First-principles data

Os2Sb2TeS in P-1 was studied in PET-MAD-S 1.6 (machine-learned potential), where its Hill shear modulus equals 89.69 GPa, its Hill Young's modulus E_H equals 219.1 GPa, its highest Γ-point phonon frequency of the simulation cell equals 395.1 cm-1, its mixing energy relative to OsSbTe and OsSbS in the P21/c structure equals 54.12 meV atom⁻¹, its ν (Hill average) equals 0.221 and its aggregate compressional wave velocity V_P equals 4.898 km s⁻¹.
HfZrCN in I-4m2 was studied in MS1 (remark: doubtful: it includes the strain energy of another functional's geometry), where its formation energy from the elements equals -1.41 eV/atom.
Within AM05, monoclinic Ti2Mo3Si4 in P2_1/c (remark: doubtful: it includes the strain energy of another functional's geometry) is found to have a formation energy from the elements of -0.66 eV/atom.
A substitutional tin impurity at the phosphorus site (Sn_P) (site 1 of 8) in monoclinic ordered Ga0.625Al0.375P in Pm (1 in every 16 substituted) was studied in DFT-HSE06, where its calculated HOMO-LUMO gap equals 0.000 eV.
Within DFT-PBEsol, tetragonal ordered Sn0.75Ge0.25Te0.375Se0.625 in I4/mmm (remark: doubtful: the cell and its end members may not have kept one structure) is found to have a mixing energy relative to Sn3GeTe4 and Sn3GeSe4 in the P4/mmm structure of 11.43 meV atom⁻¹.
A substitutional nickel impurity at the copper site (Ni_Cu) in orthorhombic Y2PdCuAl4 in Amm2 (1 in every 4 substituted) was studied in DFT-r2SCAN, where its density of states N(E) averaged over approximately E_F ± 0.4 eV equals 0.324 states/eV per atom.
Cu substituting for V in scheelite-type LuVO4 in I41/a (1 in 4) was studied in r2SCAN+D3(BJ)-ATM, where its total spin moment per cell equals 2 Bohr magnetons and its max. atomic spin moment m_s equals 0.612 Bohr magnetons.
Within DFT-r2SCAN, monoclinic La3Pd2Sn4 in C2/m is found to have a cell volume per atom of 26.7 A^3/atom.
tetragonal Fr3Sb in I4/mmm was studied in optB88-vdW, where its calculated bandgap equals 0.00 eV.
Within PBEsol+SOC, tetragonal Y2CoAl in P4/mmm is found to have a density of states N(E) averaged over approximately E_F ± 0.2 eV of 0.515 states/eV per atom, a max. atomic spin moment m_s of 0.997 Bohr magnetons and a maximum absolute site-resolved orbital moment m_orb of 0.067 Bohr magnetons.
monoclinic Sc2Co3CuAu3 in Cm was studied in MACE-MPA-0 (machine-learned potential), where its cell volume per atom equals 15.4 A^3/atom.
A neutral carbon vacancy (V_C) (next to 2 Hf and 4 Ti) in orthorhombic Hf3Ti2C2N3 in Imm2 (50-atom supercell) was studied in BEEF-vdW, where its density of states N(E) averaged over approximately E_F ± 0.4 eV equals 0.315 states/eV per atom.
Within rev-vdW-DF2, a neutral aluminum vacancy (V_Al) (next to 9 Al and 3 Cu) in triclinic TiCuAl2 in P1 (36-atom supercell) is found to have a density of states N(E) averaged over approximately E_F ± 0.4 eV of 0.696 states/eV per atom.
Co7PdMn4Ga4 in Immm (close pair) was studied in DFT-r2SCAN, where its density of states N(E) averaged over approximately E_F ± 0.4 eV equals 0.622 states/eV per atom, its spin polarization around the Fermi energy equals 9.94 %, its total spin moment per cell equals 36.85 Bohr magnetons and its max. atomic spin moment m_s equals 3.253 Bohr magnetons.
Within DFT-HSE06, a substitutional molybdenum impurity at the titanium site (Mo_Ti) in tetragonal TiIrRhIn in I-4m2 (1 in every 8 substituted) (remark: doubtful) is found to have a total spin moment per cell of 1.214 Bohr magnetons.
The (100) surface of GdCuGa3 in I4mm (4.1 Å film) was studied in HSE12, where its spin polarization around the Fermi energy equals -21.75 % and its max. atomic spin moment m_s equals 7.152 Bohr magnetons.
Within DFT-r2SCAN, a (0001) slab of hexagonal VRh3 in P6_3/mmc (6.4 Å thick) is found to have an average nearest-neighbour interatomic distance of 2.559 Å, a distance between the top and bottom atomic planes of the slab of 4.224 Å and a smallest interatomic separation of 2.512 Å.
Ba substituting for La (13-fold site) in La6CoTe2 in P31m (1 in 18) was studied in DFT-PBEsol, where its density of states N(E) averaged over approximately E_F ± 0.4 eV equals 1.043 states/eV per atom.
A (10-10) thin film of Sr6RhSb2 (about 8 Å thick, orientation given in the ordered crystal's axes, with barium in place of the outermost strontium) was studied in HISS+SOC, where its work function φ equals 2.16 eV.
Pt substituting for Ag (site 4 of 4) in Ag4HgGe2S7 in Cc (1 in 8) was studied in PET-OMat-S (machine-learned potential), where its substitution energy equals 1.20 eV.
tetragonal TiWNiCu in P4mm was studied in HISS, where its density of states N(E) averaged over approximately E_F ± 0.4 eV equals 0.478 states/eV per atom, its spin polarization around the Fermi energy equals 17.88 % and its max. atomic spin moment m_s equals 0.693 Bohr magnetons.
trigonal Ag2HfCl6 in P-31m was studied in optB88-vdW (remark: doubtful), where its direction-averaged hole mass m_h (harmonic mean) equals 1.890 m0.
A substitutional manganese impurity at the cobalt site (Mn_Co) (next to 4 Co and 8 Ni) in tetragonal WCo3Ni4 in I4/mmm (1 in every 12 substituted) was studied in DFT-r2SCAN, where its a-axis length equals 3.499 Å, its length of lattice vector c equals 14.73 Å, its average bond length at the dopant site (12 nearest neighbors) equals 2.547 Å and its relative change in mean atomic volume equals 0.774 %.
Within SevenNet-0 (machine-learned potential), the (001) surface of TlPO3 in P21/c (18.1 Å film) is found to have a surface formation energy of 0.12 J/m2.